Simulation summary

| Formula | Space group | Case | Functional | Remark | Average electron effective mass [m_0] |
|---|---|---|---|---|---|
| Tl5Br4I | C2/m, #12 | +3% (001) biaxial strain, out-of-plane dimension fixed | PBEsol | doubtful | 0.31 |
| Sr5S4Se | C2/m | - | PBEsol | doubtful | 0.39 |
| C2H12Ga2N2 | P21/c | +0.75% shear strain between [001] and [010] | r²SCAN+rVV10 | - | 1.01 |
| Ca5O4Se | C2/m, #12 | - | r²SCAN | doubtful | 0.52 |
| zinc-blende AlN | - | pressure: 9 GPa | HSE06 | - | 0.36 |
| C3H9ClSi | P21/m | at 4 GPa | GLLB-SC | - | 1.11 |
| BaSrW2O8 | I-4, #82 | - | GAM | doubtful | 2.35 |
| SbInF6 | R-3, #148 | - | PBEsol | doubtful: it relaxed to a cell whose proportions differ from the given one's by over 8% | 0.61 |